Simulation summary

| crystal | system | method | remark | tail tilt angle θ from the surface normal [deg] |
|---|---|---|---|---|
| bare anatase TiO2(101) | ordered monolayer of the thiol C12H23F3S (R-SH → RS* + H*, R = 12,12,12-trifluorododecyl, H* on a surface anion), 2.58 molecules per nm², 1 per cell | rev-vdW-DF2 | this kind of calculation missed its lab check; such tilts were far too large; protons moved, so the layer isn't quite the equation's product | 63 |
| bare Cu(100) surface | ordered monolayer of the thiol C12H23F3S (R-SH → RS* + ½ H2, R = 12,12,12-trifluorododecyl), 3.16 × 10¹⁴ molecules/cm², 1 per cell | rev-vdW-DF2 | this kind of calculation missed its lab check; without the metal adatoms that real thiolates bind; such tilts were far too large | 55 |
| bare Mo(110) surface | ordered monolayer of the alkyne C14H26 (R-C≡CH → RCC* + ½ H2, R = dodecyl), 4.77 × 10¹⁴ molecules/cm², 1 per cell | rev-vdW-DF2 | this kind of calculation missed its lab check; such tilts were far too large | 33 |